We ran DFT-PBEsol on TiMnSb(100) surface (space group P4/nmm) (slab thickness = 10.2 Å) (remark: doubtful) and found that its electron work function is 4.04 eV.
When MgEr2(001) surface (space group I4/mmm) (slab thickness = 6.6 Å) is calculated with DFT-PBEsol, the electron work function is 2.90 eV.
We ran MS0 on Pd3Au4(010) surface (space group Immm) (slab thickness = 5.9 Å) and found that its electron work function is 5.16 eV.
We ran DFT (LDA) on Ti4C2SSe(11-20) surface (space group P-6m2) (slab thickness = 4.8 Å) and found that its electron work function is 4.25 eV.
We ran DFT-PBEsol on the (11-20) surface of Hf2ZrVN4 (space group R3m) (4.7 Å film) and found that its electron work function is 3.46 eV.
We ran r2SCAN+SOC on Ba5CaMg4(101) surface (space group P4/mmm) (slab thickness = 4.2 Å) and found that its electron work function is 2.63 eV.
We ran DFT-PBEsol on Ag3Ga2(0001) surface (space group R-3) (slab thickness = 10.7 Å) and found that its electron work function is 4.05 eV.
When a (10-10) slab of RhIn2 (approximately 13 Å thick) is calculated with HSE12s, the electron work function is 4.17 eV.